monoclinic ZrO2 (P21/c), hydrogen–oxygen defect pair (H(i)–O(i)), charge 0, spin 1/2, about C1 symmetry, nucleus: Zr with 8 O at 2.06 to 2.31 Å, 2.2 Å from the atom with the most spin; PBEsol on HSE06 geometries (remark: this charge is never the stable one; the isotropic part lacks core polarization); axial ⁹¹Zr hyperfine coupling b (A∥ = a + 2b): 0.61 MHz